{"formula": "interface between Sr and Cd2SeTe(110)", "xc": "DFT (r2SCAN)", "interface energy [J m⁻²]": -4.01}
{"formula": "Ru on GaP(001)", "xc": "DFT (r2SCAN)", "interface energy [J m⁻²]": 1.17}
{"formula": "interface between ErSb and AlGaSb2(001)", "xc": "DFT (r2SCAN)", "interface energy [J m⁻²]": 0.519}
{"formula": "Ta on SiGe(001)", "xc": "DFT (r2SCAN)", "interface energy [J m⁻²]": 0.365}
{"formula": "HfN on CdZnTe2(001)", "xc": "DFT (r2SCAN)", "interface energy [J m⁻²]": 0.658}
{"formula": "interface between CoSi2 and AlSb(001)", "xc": "DFT (r2SCAN)", "interface energy [J m⁻²]": 1.55}
{"formula": "interface between HfSi2 and BeTe(001)", "xc": "DFT (r2SCAN)", "interface energy [J m⁻²]": 0.446}
{"formula": "interface between Cu and In2AsP(110)", "xc": "DFT (r2SCAN)", "interface energy [J m⁻²]": 0.969}
{"formula": "ScSi on InP(001)", "xc": "DFT (r2SCAN)", "interface energy [J m⁻²]": -1.20}
{"formula": "interface between Al and Ge(100)", "xc": "DFT (r2SCAN)", "interface energy [J m⁻²]": 0.821}
{"formula": "Ti on AlAs(110)", "xc": "DFT (r2SCAN)", "interface energy [J m⁻²]": -0.193}
{"formula": "NiGa on ZnSe(001)", "xc": "DFT (r2SCAN)", "interface energy [J m⁻²]": 0.964}
{"formula": "interface between Nb and Si(110)", "xc": "DFT (r2SCAN)", "interface energy [J m⁻²]": -0.142}
{"formula": "interface between LaSi2 and GaSb(110)", "xc": "DFT (r2SCAN)", "interface energy [J m⁻²]": -0.0209}
{"formula": "interface between NiSi and SiGe(100)", "xc": "DFT (r2SCAN)", "interface energy [J m⁻²]": 1.49}
{"formula": "interface between Ta and GaP(110)", "xc": "DFT (r2SCAN)", "interface energy [J m⁻²]": -0.185}